DFT results

r²SCAN run on amorphous InGaZnO4 (cooled at 3 K/ps), O atom (bonded to 2 In and 1 Zn; 3.55 Å from the defect) at an O vacancy (charge +2; the missing O was bonded to 2 Ga and 2 Zn; nearest metals Ga at 2.1 Å, Zn at 2.2 Å, Zn at 2.3 Å, Ga at 2.3 Å and In at 3.4 Å) (remark: such values missed their lab check; a learned potential made the glass) finished: ¹⁷O quadrupole coupling C_Q (eQV_zz/h) = 5.43 MHz, EFG asymmetry parameter η = 0.46